* non-crystalline Zn0.49Ge0.22Hf0.17Sn0.12O1.51: r2SCAN+rVV10 (remark: a learned potential made the glass) harmonic cV at 500 K 0.479 J/g·K, harmonic cV at 600 K 0.495 J/g·K
* non-crystalline B0.5Si0.36Al0.08Ca0.06O1.65: r2SCAN+rVV10 (remark: a learned potential made the glass) harmonic cV at 100 K 0.301 J/g·K, harmonic cV at 150 K 0.453 J/g·K, harmonic cV at 200 K 0.584 J/g·K, harmonic cV at 250 K 0.699 J/g·K, harmonic cV at 300 K 0.797 J/g·K, harmonic cV at 400 K 0.954 J/g·K